Within rev-vdW-DF2, Ir-substituted RhAl(110) (one Al replaced in the terminating Al/Rh plane) is found to have a height of Ir above the clean surface's top atoms of -0.01 Å, a displacement of Ir from the lattice site of 0.01 Å, a distance from Ir to the nearest Rh of 2.64 Å, a distance from Ir to the nearest Al of 2.81 Å, a Bader charge of Ir of -0.60 e and a largest displacement of a host atom of 0.18 Å.